Calculated properties

formula  system  functional  remark  energy of segregation to the TaN free surface created by fracture, from a substitutional site in bulk NiSi (negative if exothermic) [eV]
Al substituting for Si at the coincidence interface of Pnma NiSi(010) with Ta-terminated WC-type TaN(0001)  one solute atom per 1.42 nm², matched at 5:19 surface cells, rotated by 7.4°, TaN strained by 3.5% and -3%  r2SCAN  not checked against measurements; an idealized interface, with no sites tried inside the TaN; the host has moments that may be an artifact; the conductor would break within itself first  0.19